interstitial hydrogen near the interface between amorphous HfO$_{2}$ and the underlying amorphous In$_{2}$O$_{3}$ (0.6 Å into the amorphous In2O3 from interface 1, bonded to 1 O at charge +1, bonded to 2 Hf + 1 In at charge -1) was studied in TASK (remark: one site in one model; shallow levels aren't counted; its depth differs with its charge), where its charge state stable throughout the band gap of amorphous In$_{2}$O$_{3}$ equals 1 e.